We ran a photodiode's simulation (drift-diffusion, with HSE06's gap and AMSET on r2SCAN's bands) on InGeAsS [R3m, no. 160] (wavelength: 580, thickness: 500, diameter: 5, bias: 0, gap: HSE06, bands: semilocal) and found that its QE at 580 nm is 77 % and its saturation current density J_sat is 7605.6 A/cm².